First-principles data

rev-vdW-DF2 run on unmodified HfO2(-111) in the monoclinic phase, ordered monolayer of the thiol C12H23F3S (R-SH → RS* + H*, R = 12,12,12-trifluorododecyl, H* on a surface anion), 4.58 molecules per nm², 2 per cell (remark: this kind of calculation missed its lab check; such tilts were far too large; protons moved, so the layer isn't quite the equation's product) finished: mean θ_tilt (tail axis to surface normal) = 40 degrees
rev-vdW-DF2 run on pristine Cu(100), ordered monolayer of the thiol C12H23F3S (R-SH → RS* + ½ H2, R = 12,12,12-trifluorododecyl), 4.51 molecules per nm², 2 per cell (remark: this kind of calculation missed its lab check; without the metal adatoms that real thiolates bind; such tilts were far too large) finished: mean θ_tilt (tail axis to surface normal) = 35 degrees
rev-vdW-DF2 run on OH-covered (0001) face of α-Al2O3 bearing 15.3 bridging OH groups per square nanometre, ordered monolayer of the silanetriol C6H8O3Si (O-H* + R-Si(OH)3 → O-Si(OH)2R* + H2O, R = phenyl), 5.11 molecules per nm², 2 per cell (remark: this kind of calculation missed its lab check; such tilts were far too large; the silanes aren't cross-linked) finished: mean θ_tilt (tail axis to surface normal) = 13 degrees
rev-vdW-DF2 run on bare TiN(100), ordered monolayer of the carboxylic acid C11H5F17O2 (R-COOH → RCOO* + ½ H2, R = 1H,1H,2H,2H-perfluorodecyl), 3.74 molecules per nm², 2 per cell (remark: this kind of calculation missed its lab check; such tilts were far too large) finished: mean θ_tilt (tail axis to surface normal) = 30 degrees